DFT results

| formula | system | functional | remark | result |
|---|---|---|---|---|
| reaction IrCp(CO)2* → Ir(cyclo[CCHCHCHCH])(CO)2* + H* on Ir(211) precovered with 7.7 CO per nm² | 1.82 nm² cell | rev-vdW-DF2 | this method missed its lab check on clean surfaces' barriers; an adsorbate's ring lies on the surface, and has nearly left its metal; an adsorbed state may be short-lived | transition-state energy relative to the adsorbed reactant 0.90 eV |
| the reaction AlH3(N(CH3)3)* → AlH3* + N(CH3)3* on Rh(111) precovered with 9.9 F per nm² | 1.01 nm² cell | optB88-vdW//rev-vdW-DF2 | the same calculation in rev-vdW-DF2 missed its lab check on clean surfaces' barriers; an adsorbed state may be short-lived; it may split as it lands | transition-state energy relative to the adsorbed reactant 2.27 eV |
| CH3OH(a) → CH3O(a) + H(a) on the Ru(0001) surface with a preadsorbed chlorine density of 5.9 atoms/nm² | 1.02 nm² cell | RPBE//rev-vdW-DF2 | - | transition-state energy relative to the adsorbed reactant 1.07 eV; Ea of the reverse step, with the products adsorbed apart as the reference 0.80 eV; change in transition-state energy from the clean surface, with both energies relative to the gas 0.19 eV |